Computed values

Task: estimate the r2SCAN result for orthorhombic Ti-Pd-Pt compound Ti₂PdPt₅ (Pbam).
Answer: interband part of Im ε(ω) at a photon energy of 3 eV 32 and interband part of Im ε(ω) at a photon energy of 5 eV 6.9

Task: estimate the r2SCAN result for rhombohedral Y-Ni-Zn compound Y₂NiZn₁₆ (R3m).
Answer: unscreened Drude plasma energy 3.55 eV, smallest eigenvalue of the unscreened plasma frequency tensor 3.38 eV, lowest-energy plasmon 13.03 eV, plasmonic quality factor −ε1/ε2 at 633 nm 0.17, solar absorptance αs (opaque) 35 % and T_lum (film thickness 10 nm) 20 %